Calculated properties

optB88-vdW//rev-vdW-DF2 gives the reaction MoH2Cp2* → MoH2(cyclo[CCHCHCHCH])(Cp)* + H* on Mo(110) precovered with 11.4 H per nm² (1.75 nm² surface supercell) (remark: the same calculation in rev-vdW-DF2 missed its lab check on clean surfaces' barriers; the barrier may be far too high, as the path may not begin at the reactant's lowest pose; the clean surface's value is doubtful) a difference in gas-referenced transition-state energy between the covered and clean surfaces (covered − clean) of 1.20 eV.